Simulation summary

At the LAK on r²SCAN geometries level, a Ga atom (bonded to 4 O; 3.88 Å from the defect) at interstitial H (charge -1; as a hydroxyl; nearest metals Ga at 2.4 Å, Zn at 2.6 Å, Zn at 2.7 Å, Zn at 3.1 Å and Ga at 3.2 Å) in amorphous gallium-zinc oxide (2:1 Ga:Zn) (remark: such values missed their lab check; a learned potential made the glass; metals trap two of the electrons) shows a ⁷¹Ga quadrupole coupling C_Q (eQV_zz/h) of -7.2 MHz.
At the LAK on r²SCAN geometries level, a Ga atom (bonded to 4 O; 3.48 Å from the defect) at an O vacancy holding two H (charge 0; as two H on metals; the missing O was bonded to 2 In and 2 Ga; nearest metals Ga at 2.2 Å, In at 2.3 Å, In at 2.4 Å, Ga at 2.5 Å and In at 3.4 Å) in amorphous In-Ga-Zn oxide (In:Ga:Zn = 2:3:1) (remark: such values missed their lab check; a learned potential made the glass) shows a ⁷¹Ga quadrupole coupling C_Q (eQV_zz/h) of -8.0 MHz.
According to DFT (r2SCAN), the 11 non-hydroxyl O atoms (those within 4 Å of the defect) at interstitial H (charge -1; as a hydroxyl; nearest metals Ga at 2.3 Å, In at 2.7 Å, Zn at 2.7 Å, In at 2.9 Å and In at 3.0 Å) in a-In–Ga–Zn–O with cation ratio In:Ga:Zn = 2:1:3 (remark: not checked against measurements; a learned potential made the glass; the structure isn't a minimum in HSE06; it may ionize in a larger cell; metals trap two of the electrons, and in HSE06 such forms are almost never as stable as charge +1; without the cell's charged background, about 0.2 eV higher per unit of positive charge) has a mean initial-state O 1s core-level shift (CLS) in binding energy vs. the same atoms without the defect of -0.04 eV.
At the r²SCAN+rVV10//rev-vdW-DF2 level, the Si3H8* → SiH3SiH2* + SiH3* step on Si-terminated Mo3Si(110) already holding 3.7 N(CH3)2* per nm² (A = 1.35 nm²) (remark: the same calculation in rev-vdW-DF2 missed its lab check on clean surfaces' barriers; the layer rearranges into a higher form than its reference, and a lower one may exist; an adsorbate has partly split; the search may have missed a lower arrangement of the layer) shows an activation energy from the adsorbed reactant of 0.34 eV and an activation barrier for the back reaction starting from separately adsorbed products of 1.24 eV.
According to r²SCAN+rVV10, a wurtzite AlN(0001) film sandwiched between two W(110) electrodes under short-circuit boundary conditions (8 cation planes thick, bcc W strained to fit the film, abrupt single-domain model, polarized from bottom to top, with one N vacancy in the layer of cation plane 7 from the bottom, one per 42 Å², neutral cell) (remark: not checked against measurements) has an uncorrected E_vac relative to N2 at 0 K of 5.26 eV, a Bader electron transfer from the defect to the bottom electrode atoms of 0.08 and a ΔNe (Bader, defect to top electrode's own atoms) of 0.20.
At the transition-state theory on RPBE with PBEsol's prefactor level, a single Au adatom at a B step (with a triangular microfacet) of Pd(111) (remark: the same calculation in r2SCAN+rVV10 missed its lab check on barriers; the slab's magnetism may be an artefact) shows a Γ_edge per path for hops along the step foot at 25 °C of 410000 s⁻¹, a Γ_edge per path for hops along the step foot at 100 °C of 8.6e+06 s⁻¹, a Γ_edge per path for hops along the step foot at 250 °C of 2.8e+08 s⁻¹ and a Γ_edge per path for hops along the step foot at 400 °C of 1.9e+09 s⁻¹.
At the RPBE ΔSCF on r²SCAN+rVV10 geometries level, a C atom (in C11H10Co2O5; bonded to O and Co, and to Pt of the surface; one of 3 alike) of the adsorbed product of the step CCTBA → CO* + C11H10Co2O5* (CCTBA dissociates at its Co-C bond) on clean (111) surface of platinum (θ = 0.94 nm⁻²) (remark: its lab check passed, but had no case like this; the program warned about the relaxation's electronic state; the product may have lower forms) shows a binding energy of the C 1s photoemission line (zero at the Fermi level, calibrated using one measured line) of 285.65 eV.
According to HSE06 (partly with r²SCAN force constants) + T-matrix and Boltzmann transport, interstitial nickel in monoclinic ZrO2 (N_defect = 1e20 cm^-3, charge state +2, free-carrier scattering omitted) (remark: the same calculation in r2SCAN missed its lab check on dopants that give free carriers; the defect's scattering is probably a little low; the host's anharmonic force constants fit less well than usual) has a mean inverse phonon lifetime at 1.5 THz from defect-induced force-constant changes alone of 2.5 ns⁻¹, a mean inverse phonon lifetime at 2 THz from defect-induced force-constant changes alone of 5.8 ns⁻¹, a mean inverse phonon lifetime at 3 THz from defect-induced force-constant changes alone of 23 ns⁻¹, a mean inverse phonon lifetime at 4 THz from defect-induced force-constant changes alone of 76 ns⁻¹, a mean inverse phonon lifetime at 6 THz from defect-induced force-constant changes alone of 120 ns⁻¹ and a mean inverse phonon lifetime at 8 THz from defect-induced force-constant changes alone of 150 ns⁻¹.
At the rev-vdW-DF2 level, the surface reaction HCHO_ads → CH2_ads + O_ads on Ir(111) with 2.9 × 10¹⁴ cm⁻² of preadsorbed CH2CHCH2 (A = 1.03 nm²) shows a transition-state C–O bond length for the bond being broken of 2.21 angstrom, a ν‡ (magnitude of the imaginary frequency, fixed slab) of 304 cm-1, a q_ads(TS), net Bader charge of -0.78 e and a zero-point energy contribution to the forward activation barrier of -0.07 eV.
According to transition-state theory on r²SCAN+rVV10, an individual Ti adatom on Al(111) at +1.5% (tensile) in-plane biaxial strain (remark: not checked against measurements) has a hopping rate per path in the easiest direction at 25 °C of 4.7e+09 s⁻¹, a hopping rate per path in the easiest direction at 100 °C of 1.7e+10 s⁻¹ and a hopping rate per path in the easiest direction at 250 °C of 7.7e+10 s⁻¹.
According to ωB97M-V/C-PCM//B3LYP-D4, SiF3–OSiF3 + H2O (aqueous Si–O cleavage assisted by H3PO4, SiO2 cluster model) (associative attack at 1 molar etchant, with 3 more water molecules included explicitly) (remark: this method missed its lab check) has a Gibbs free energy of the reactant complex relative to the separated reactants at 25 °C of 37.9 kJ/mol, an activation free energy from the separated reactants to the first transition state (Si–O bond formation) at 25 °C of 40.7 kJ/mol, a relative free energy ΔG of the adduct IM1 at 25 °C (separated reactants taken as zero) of 9.5 kJ/mol, a second-intermediate free energy referenced to the free reactants (adduct, 25 °C) of 12.0 kJ/mol, a Gibbs energy of the third activated complex (breaking of the Si-O bond and transfer of H) minus that of the separated reactants at 25 °C of 25.0 kJ/mol and a Gibbs energy ΔG of the post-reactive complex relative to the reactants at infinite separation (25 °C) of 20.0 kJ/mol.
At the LAK on r²SCAN geometries level, an O atom (bonded to 3 In and 1 Zn; 2.47 Å from the defect) at an O vacancy with one H 3.6 Å away (charge -1; as H on metal; the missing O was bonded to 3 In and 1 Ga; the metals nearest to the vacant site are Zn at 1.5 Å, Ga at 1.6 Å, In at 2.5 Å, Zn at 2.8 Å and Zn at 3.5 Å) in a-In–Ga–Zn–O with cation ratio In:Ga:Zn = 3:1:2 (remark: such values missed their lab check; a learned potential made the glass; it may ionize in a larger cell; metals trap two of the electrons, and in HSE06 such forms are almost never as stable as charge +1) shows a NQCC C_Q for ¹⁷O of 1.85 MHz.